First-principles data

compound	space group	method	remark	mixing enthalpy with respect to R3m FeCo$_{2}$Ni$_{2}$ and R3m FeCo$_{2}$Pd$_{2}$ [meV per atom]
Pd$_{4}$Ni$_{2}$Co$_{6}$Fe$_{3}$	Cm	MACE-MPA-0 (machine-learned potential)	doubtful	11.88